monoclinic ordered W0.5Mo0.5O3 in Pm, vanadium substituting for W, 1 in 4 by rev-vdW-DF2 (remark: doubtful) → total magnetic moment per cell 0.331 μB, maximum site-projected spin moment 0.030 μB
phenacite-type Ge3N4 by PBE → cell volume per atom 12.9 A^3/atom
ZrGe, slab model of the (10-10) surface, about 10 Å thick, with Al for the outermost Ge by rev-vdW-DF2 → work function Φ 4.27 eV
tetragonal VHfZrNbO8 in I-4 by rev-vdW-DF2 → maximum site-projected spin moment 1.750 μB
ScSbSeTe2 in R3m, neutral Sb-on-Te antisite (next to 3 Sb), under -1% of biaxial strain in the (0001) plane (on the ordered crystal's own axes), 35-atom cell, from the pure elements by PET-OMat-S (machine-learned potential) → defect formation enthalpy ΔH_f 0.09 eV
trigonal Ga2NP in P3m1 by PBEsol → mean density of states in a window of roughly ±0.4 eV centred on E_F 0.070 states/eV per atom
orthorhombic Mg3SSeTe(100) slab in Imm2, 10.7 Å film by PBEsol → E_vac − E_VBM 5.51 eV
cubic CsKAgSbCl6 in F-43m by PBE → electron effective mass 0.36 m_e